DFT results

Formula, System, Theory, Remark, Result
H-passivated Si(001)-2×1, "band of the wag of SiH2 bonded to two Si (one mode per cell) at the reacting site before the step H* + H* → H2(g) (with one atom from each of two neighbouring top atoms that aren't dimerised (SiH-H and GeH-H); each site atom also has an outer H), in-plane cell area of 2.4 nm²", r²SCAN+rVV10, -, harmonic wavenumber 657 cm-1; harmonic wavenumber with D in place of H 498 cm-1
NH₂-functionalized (101) face of α-cristobalite SiO₂ (4.9 groups/nm²), "band of the wag of NH2 bonded to Si (mixed with the Si-N stretch of NH2 bonded to Si; 2 modes per cell) at the reacting site after the step N-H* + HfCl4 → N-HfCl3* + HCl, in-plane cell area of 1.6 nm²", r²SCAN+rVV10, "such values missed their lab check in r2SCAN+rVV10; one of several forms of this termination; the product may have lower forms; less sure, as it couples to atoms that were held", harmonic wavenumber (intensity-weighted mean) 610 cm-1; harmonic wavenumber with D in place of H 478 cm-1